Calculated properties

LDA predicts that ordered InSe0.5S0.5 (Cm) (remark: doubtful: it includes the strain energy of another functional's geometry) has an energy measured from that of the Pm ordering with an unlike-pair fraction of 50% of 1.403 meV atom⁻¹.
PBE+D3(BJ) gives Sn4S5Se3 (Pm) (Pm order with 46% unlike pairs) an energy measured from that of the Pm ordering with an unlike-pair fraction of 50% of 0.743 meV atom⁻¹.